Formula & Symmetry & System & Functional & Remark & Highest phonon wavenumber at q = 0 (without LO–TO splitting) [cm^-1] \\
\hline
GeSi5C5Sn & P3m1 & at 5 GPa & PET-MAD-S 1.6 (machine-learned potential) & without LO-TO splitting & 934 \\
TiPdPtAu & I-4m2 & - & EAM (force field) & without LO-TO splitting & 233 \\